First-principles data

r²SCAN run on LaAlH6 (space group R-3m) finished: energy to give off H2 = 0.46 eV per molecule, mass that the first step gives off as H2 = 1.76 %
r²SCAN run on Li5NiSb2 (space group P-4m2) finished: density = 4.41 g/cm³, energy above competing phases = 81 meV/atom, cohesive energy = 2.76 eV/atom, states at Fermi level = 0.35 per eV per atom
r²SCAN run on PaCo2Si2 (space group I4/mmm) finished: formation energy = -0.52 eV per atom
r²SCAN run on KNaLi2O2 (space group P4/nmm) finished: formation energy = -1.57 eV per atom
PBE run on Heusler Ru2TiSn (space group Fm-3m) finished: density = 9.82 g/cm³, cohesive energy = 6.04 eV/atom, states at Fermi level = 0.04 per eV per atom
r²SCAN+D4 run on CuHgSeBr (space group Pmma) finished: density = 6.85 g/cm³, energy above competing phases = 22 meV/atom; vs experimental value: CuHgSeBr (orthorhombic): density 6.9 g/cm³ (X-ray density from lattice parameters, X-ray diffraction)
r²SCAN run on Ba2PtH6 (space group Cmce) finished: volume = 14.5 Å³ per atom
r²SCAN run on Cu4CrSe4 (space group I-42m) finished: volume = 19.4 Å³ per atom
PBE run on KNi2As4 (space group I4/mmm) finished: volume = 21.5 Å³ per atom
r²SCAN run on EuAuIn4 (space group Cmcm) finished: shear modulus = 26 GPa, Young's modulus = 67 GPa
r²SCAN+rVV10 run on Gd2Te3 (space group R-3) finished: density = 6.29 g/cm³, energy above competing phases = 92 meV/atom, cohesive energy = 4.77 eV/atom; vs experimental value: Gd2Te3 (orthorhombic, Pnma): density 7.7 g/cm³ (298 K)
PBE run on Ta2WGeC (space group Cmcm) finished: calculated band gap = 0.00 eV
PBE run on Li2LaTe2 (space group I4/mmm) finished: density = 5.45 g/cm³, energy above competing phases = 94 meV/atom, cohesive energy = 3.63 eV/atom, states at Fermi level = 0.40 per eV per atom
r²SCAN+rVV10 run on double perovskite Cs2BiCuCl6 finished: density = 4.43 g/cm³, energy above competing phases = 2 meV/atom, cohesive energy = 3.24 eV/atom
PBE run on KCr2OF5 (space group P4/mmm) finished: formation energy = -2.47 eV per atom
r²SCAN run on monoclinic WO2 (space group P21/c) finished: magnetic moment = 0.00 μB per atom